Computed values

Q: What does r²SCAN give for an Cl-decorated regular C-C bond near the interface of SiO₂ on polar 4H-SiC faces, model 4 (in the 4H-SiC, 1.1 Å away from interface 1 with SiO₂, Si face (0001)) (remark: one site in one model; a metastable level in HSE06; the passivant doesn't stay bonded at the defect; the defect moves or rebonds away from this site; its depth differs with its charge; the same calculation in HSE06 missed its lab check)?
A: The Et − Ev (0/-1), 4H-SiC is 0.84 eV.

Q: What does RPBE//r²SCAN+rVV10 give for the reaction Mg(PF3)2* + 2 Cl* → Mg vacancy + MgCl2(PF3)2(g) at a top Mg atom (originally bonded to 5 Cl) on MgCl₂ (101̄4) surface (cell area 1.56 nm²) (remark: not checked against measurements; a state may be metastable)?
A: The etch product desorption energy is 1.08 eV.

Task: estimate the ωB97X-D3(BJ) result for the transition structure for gas-phase O-atom transfer, IrCl(CO)₃ + N₂O → IrOCl(CO)₃ + N₂ (singlet reaction channel).
Answer: interatomic distance R(N-O) of the cleaving bond 1.67 Å, Mayer bond order of the breaking N–O bond 0.49, forming Ir–O bond length 2.21 Å and forming-bond Ir-O Mayer BO 0.53

Q: What does r²SCAN give for a Ga atom (bonded to 4 O; 3.14 Å from the defect) at an O vacancy with one H 2.3 Å away (charge -1; as H on metal; the missing O was bonded to 2 In and 2 Zn; the metals nearest to the vacant site are Zn at 1.6 Å, In at 1.8 Å, Zn at 1.9 Å, In at 2.3 Å and Ga at 3.4 Å) in a-InGaZnO₄ model prepared by cooling at 270 K/ps (remark: not checked against measurements; a learned potential made the glass; it may ionize in a larger cell; metals trap two of the electrons, and in HSE06 such forms are almost never as stable as charge +1; without the cell's charged background, about 0.2 eV higher per unit of positive charge; with the core hole its sign may differ)?
A: The initial-state Ga 1s core-level binding energy shift relative to the Ga average in the defect-free film is 0.11 eV and the defect-induced initial-state shift in the Ga 1s binding energy of the same atom is -0.16 eV.

Task: estimate the collision theory for hard spheres 5 Å across result for the insertion RhCl₃(g) + SiF₂(g) → Rh(SiClF₂)Cl₂(g) (remark: not checked against measurements; no saddle was found, and the real rate may be far lower; needs a change of spin, so may be far slower; may be far slower at low pressure).
Answer: upper bound on log10(k∞/cm³ molecule⁻¹ s⁻¹) on the singlet surface at 100 °C -9.5, upper bound on log10(k∞/cm³ molecule⁻¹ s⁻¹) on the singlet surface at 200 °C -9.5, upper bound on log10(k∞/cm³ molecule⁻¹ s⁻¹) on the singlet surface at 300 °C -9.4 and upper bound on log10(k∞/cm³ molecule⁻¹ s⁻¹) on the singlet surface at 400 °C -9.4

Task: estimate the r²SCAN+rVV10 result for the etch step *GaF + *NH + HF(g) → *GaF-F + *NH-H (HF splitting its H-F bond over GaF and NH) on GaN(10-10), with one F on each top Ga and one H on each top N (0.99 nm² cell) (remark: not checked against measurements).
Answer: Ea (from the adsorbed state) 1.69 eV, TS energy relative to isolated reactants 1.06 eV and Ea,rev 0.35 eV

Task: estimate the transition-state theory with Eckart tunneling on CCSD(T)//ωB97X-D3(BJ) result for the homogeneous gas reaction in which HfH₂(CH₃O)₂ and AlH₃ swap ligands to yield HfH₃(CH₃O) and AlH₂(CH₃O) (remark: not checked against measurements; in ωB97M-V at 300 °C it's limited by the products' separation, so only an upper bound; overstated, as the saddle lies below the reactants; the pair may be trapped as a complex; its basis overbinds saddles with such heavy atoms, so the barrier is probably too low).
Answer: base-10 logarithm of the limiting high-pressure rate constant k∞ in cm³ molecule⁻¹ s⁻¹ at 100 °C -19.6, base-10 logarithm of the limiting high-pressure rate constant k∞ in cm³ molecule⁻¹ s⁻¹ at 200 °C -17.3, base-10 logarithm of the limiting high-pressure rate constant k∞ in cm³ molecule⁻¹ s⁻¹ at 300 °C -15.8 and base-10 logarithm of the limiting high-pressure rate constant k∞ in cm³ molecule⁻¹ s⁻¹ at 400 °C -14.7

Q: What does r²SCAN with HSE06 band edges give for a substitutional Bi impurity at the Zr site (Bi_Zr) in ZrPbO₃ [Pbam, no. 55] (Δμi = 0 for all elements, relative to the elemental phases) (remark: not checked against measurements)?
A: The defect formation energy with EF halfway between the VBM and CBM is 7.89 eV and the equilibrium charge state for a mid-gap Fermi level is -1 e.

Q: What does HSE06 on r²SCAN geometries give for α-Ga2O3 (R-3c) with Zr on 3.12% of the Ga sites (1.3×10²¹ cm⁻³) (periodic array of neutral dopants, at the undoped r2SCAN lattice, no spin-orbit coupling) (remark: this method missed its lab check)?
A: The optical effective mass for E ∥ c (pure host, rigid bands, equal electron count) is 0.439 mₑ and the optical effective mass normal to c of the undoped host at the same electron density in the rigid-band approximation is 0.414 mₑ.

Task: estimate the rev-vdW-DF2 result for H diffusion into the Ir(111) surface (10.3 H/nm² adlayer (6/cell), weakest-bound atom, subsurface ≤ 2.15 Å deep → 2.15–4.3 Å deep, most stable site of each range, rest on the surface) (remark: not checked against measurements; metastable, as a structure with another adatom moved lies lower; not the effective barrier, as the route passes a lower minimum that would trap the atom).
Answer: transition-state energy relative to the initial state, excluding zero-point energy 0.30 eV

Task: estimate the r²SCAN+rVV10 result for the ligand transfer F* + HCOOH → HCOO* + HF, which hands HCOO to a top Zn atom (originally bonded to 5 F) on ZnF₂ (110) surface (cell area 1.65 nm²) (remark: this method missed its lab check on barriers; the product has a lower form).
Answer: overall activation barrier including product desorption (maximum energy increase from any state to a subsequent one) 1.25 eV

Task: estimate the RPBE on rescaled rev-vdW-DF2 geometries result for atomic N on the Mo/Si-terminated tetragonal MoSi2(110) surface (1.9 × 10¹⁴ N atoms/cm², lowest-energy position) (remark: the same calculation in rev-vdW-DF2 missed its lab check on pure metals).
Answer: reaction energy ΔE of NH₃(g) → N(ads) + 3/2 H₂(g) (ΔE < 0 exothermic) -0.04 eV

Q: What does PBEsol ΔSCF on r²SCAN+rVV10 geometries give for a V atom (in ClOV; bonded to O and Cl, and to 2 O of the surface) of the adsorbed product of the step O-H* + O-VOCl2* → (O)2VOCl* + HCl (earlier: VOCl3 binds at O-H and loses Cl as HCl) on OH-terminated amorphous SiO₂ (4.1 OH nm⁻²) (coverage 0.69 × 10¹⁴ cm⁻²) (remark: its lab check passed, but had no case like this; one small patch, and a learned potential made the glass; the surface is metastable, as it has a lower form; its calibration, in a metal, may not carry over; the product may have lower forms; less sure, as electrons probably drifted into a level that the hole pulls down; less sure for a transition metal in a compound)?
A: The V 2p3/2 binding energy (referenced to the vacuum level of the adsorbate-free surface, calibrated to one measured line) is 523.35 eV.

Task: estimate the RPBE on rescaled rev-vdW-DF2 geometries result for Rh in place of one Si atom 5.6 Å below the Si-terminated ZrSi2(021) surface (axes c < a < b) (remark: the same calculation in rev-vdW-DF2 missed its lab check on pure metals).
Answer: E_f(Rh_Si) with respect to solid Rh and Si 0.89 eV

Q: What does HSE06 on r²SCAN geometries give for an O atom (bonded to 1 In and 2 Ga; 3.75 Å from the defect) at interstitial H (charge +1; as a hydroxyl; nearest metals Ga at 2.4 Å, In at 2.5 Å, In at 2.5 Å, Zn at 2.7 Å and Ga at 2.9 Å) in amorphous In-Ga-Zn-O (In:Ga:Zn = 1:3:2) (remark: such values missed their lab check; a learned potential made the glass)?
A: The ¹⁷O QCC (C_Q) is 5.44 MHz.

Task: estimate the ωB97M-V/SMD//B3LYP-D4 result for the aqueous cleavage of the Si-O bond of SiF3-OSiH3 (a cluster model of SiO2) by H3PO4 (6 further explicit waters, etchant at 1 mol/L, associative path) (remark: this method missed its lab check).
Answer: electronic energy of INT3 (adduct) relative to the separated reactants -61.5 kJ/mol, electronic energy of TS4 (Si–O bond cleavage) relative to the separated reactants -35.0 kJ/mol and ΔE_elec of the product complex vs. separated reactants -44.9 kJ/mol